formula; symmetry; system; method; remark; result
monoclinic Cs₃KAg₂Sb₂; Pm; (001) in-plane biaxial strain of -1.5%; PET-MAD-S 1.6 (machine-learned potential); -; "strain-induced change in total energy 0.973 meV per atom; ⟨σ∥⟩ (tension positive) -0.265 GPa"
tetragonal scandium phosphate; I4̄; +2.4% biaxial strain in (001), no Poisson relaxation; PBE; -; "strain-induced change in total energy 13.86 meV per atom; ⟨σ∥⟩ (tension positive) 4.050 GPa"
trigonal K₂Sn₂AsSb; P3m1; uniaxial strain ε = -2% along [11̄00]; PET-OMAD-S+D3(BJ) (machine-learned potential); -; "strain-induced change in total energy 1.444 meV per atom; σ_uniaxial (tensile > 0) -0.737 GPa"
hexagonal LaIr₃Ge₂; P6/mmm; uniaxial strain ε = -1.5% along [11̄00]; MACE-MPA-0 (machine-learned potential); -; "strain-induced change in total energy 3.159 meV per atom; σ_uniaxial (tensile > 0) -3.768 GPa"
orthorhombic Pt₂GeSi; Pmn2₁; (010) in-plane biaxial strain of +1%; r2SCAN+SOC; doubtful: it includes the strain energy of another functional's geometry; strain-induced change in total energy 0.898 meV per atom
LuPdIn; P-62m; +2% biaxial strain in the (0001) plane; PET-MAD-S 1.6 (machine-learned potential); -; "strain-induced change in total energy 3.807 meV per atom; ⟨σ∥⟩ (tension positive) 1.594 GPa"
boron nitride; -; 2D sheet, -1% equibiaxial in-plane strain; PET-OMat-S (machine-learned potential); -; "strain-induced change in total energy 6.166 meV per atom; mean in-plane 2D stress (positive = tensile) -3.704 N/m"
orthorhombic Sn₂PI; Pmc2₁; (100) in-plane biaxial strain of -1.5%; LDA; doubtful: it includes the strain energy of another functional's geometry; strain-induced change in total energy -2.673 meV per atom
MoSe2; -; sheet, +2.4% uniaxial strain in its plane, at right angles to a shortest lattice vector; PET-OMat-S (machine-learned potential); -; "strain-induced change in total energy 4.836 meV per atom; 2D uniaxial stress σ (positive in tension) 2.057 N/m"
monoclinic HfTi₂N₃; C2/m; (001) in-plane biaxial strain of +1.5%; PET-OMat-S (machine-learned potential); -; "strain-induced change in total energy 6.697 meV per atom; ⟨σ∥⟩ (tension positive) 6.791 GPa"
rhombohedral IrCo₃Si₄; R3; (0001) in-plane biaxial strain of -2%; GFN1-xTB (tight binding); -; "strain-induced change in total energy 8.503 meV per atom; ⟨σ∥⟩ (tension positive) -5.619 GPa"
GaAl7As8; P-4m2; +3% biaxial strain in the (001) plane; r²SCAN; -; "strain-induced change in total energy 14.50 meV per atom; ⟨σ∥⟩ (tension positive) 3.276 GPa"
orthorhombic Mg₂Zn₂TeSe₃; Fmm2; (001) in-plane biaxial strain of -1.5%; SevenNet-0 (machine-learned potential); -; "strain-induced change in total energy 1.918 meV per atom; ⟨σ∥⟩ (tension positive) -0.779 GPa"
MoP; P-6m2; +1.2% biaxial strain in the (0001) plane; PET-MAD-S 1.6 (machine-learned potential); -; "strain-induced change in total energy 4.409 meV per atom; ⟨σ∥⟩ (tension positive) 4.071 GPa"
orthorhombic GaAlP₂; Pmc2₁; +2.4% axial strain along [001] at fixed cross-section; GFN1-xTB (tight binding); -; "strain-induced change in total energy 5.418 meV per atom; σ_uniaxial (tensile > 0) 3.232 GPa"
LiSbO3; R-3; -1.5% biaxial strain in the (11-20) plane; PET-OMAD-S+D3(BJ) (machine-learned potential); -; "strain-induced change in total energy 2.442 meV per atom; ⟨σ∥⟩ (tension positive) -2.481 GPa"
2H delafossite copper indium oxide; -; +3.6% biaxial strain in (0001), no Poisson relaxation; PBE; -; "strain-induced change in total energy 24.41 meV per atom; ⟨σ∥⟩ (tension positive) 7.024 GPa"
rhombohedral In₄GaP₃As₂; R3m; (0001) in-plane biaxial strain of +1.2%; PET-MAD-S 1.6 (machine-learned potential); -; "strain-induced change in total energy 2.905 meV per atom; ⟨σ∥⟩ (tension positive) 1.473 GPa"
orthorhombic Ba₂MnVO₆; Pmm2; (001) in-plane biaxial strain of +3%; CHGNet 0.3.0 (machine-learned potential); -; "strain-induced change in total energy 10.36 meV per atom; ⟨σ∥⟩ (tension positive) 4.009 GPa"
trigonal Sc₂AlN₃; P3̄m1; uniaxial strain ε = +2.4% along [0001]; SevenNet-0 (machine-learned potential); -; "strain-induced change in total energy 6.556 meV per atom; σ_uniaxial (tensile > 0) 8.495 GPa"
tetragonal yttrium nickel borocarbide; I4/mmm; +2% biaxial strain in (001), no Poisson relaxation; PET-OMat-S (machine-learned potential); -; "strain-induced change in total energy 10.25 meV per atom; ⟨σ∥⟩ (tension positive) 7.221 GPa"
monoclinic Ga₆AlP₂As₅; Cm; uniaxial strain ε = +0.5% along [100]; SevenNet-l3i5 (machine-learned potential); -; "strain-induced change in total energy 0.116 meV per atom; σ_uniaxial (tensile > 0) 0.329 GPa"
AlN; -; sheet, +0.8% uniaxial strain along a shortest lattice vector; PBE; -; "strain-induced change in total energy 0.946 meV per atom; 2D uniaxial stress σ (positive in tension) 0.894 N/m"
orthorhombic SnSi₄Ge₅; Imm2; +2% biaxial strain in (001), no Poisson relaxation; r²SCAN; -; "strain-induced change in total energy 9.336 meV per atom; ⟨σ∥⟩ (tension positive) 3.331 GPa"